DFT (LDA) run on ordered Ag3TeSe3Br0.5Cl0.5 (R3m, No. 160) (remark: doubtful: it includes the strain energy of another functional's geometry) finished: energy of mixing ΔE_mix (reference states: Ag3TeSe3Br and Ag3TeSe3Cl, both in space group R3m) = -0.288 meV atom⁻¹